First-principles data

[r2SCAN+U shifted to the HSE06 gap] Mg14ZnMnO16 (space group P4/mmm): n(0) = 1.74, electronic dielectric constant = 3.02, optical constant n at 589 nm = 1.76, static electronic birefringence = 0.009, birefringence at 589 nm = 0.010, Abbe number (νd) = 56